r2SCAN predicts that TiGeO4 in I-4m2, #119 (-1.2% biaxial strain in the (001) plane) has a hole effective mass (harmonic mean over directions) of 2.123 m0.